| compound | space group | case | theory | remark | result |
|---|---|---|---|---|---|
| SrMg3Si2 | Pn-3m | - | HSE06 | doubtful | hole mass (harmonic mean over directions) 1.427 m_e |
| hexagonal Ga3 Zn1 | P-6m2 | on the lattice of ZnAl3 | r2SCAN | - | mean distance to the nearest neighbour 2.753 Å; mean distance from the Ga site to its 12 nearest neighbours 2.824 Å |
| ZrRhP | F-43m | - | PBEsol | - | energy of formation -1.09 eV/atom |
| BaSrMgP2 | Cm | - | HSE06 | doubtful: it includes the strain energy of another functional's geometry | energy of mixing from Ba2MgP2 and Sr2MgP2 in the Cmc21 structure 8.714 meV/atom |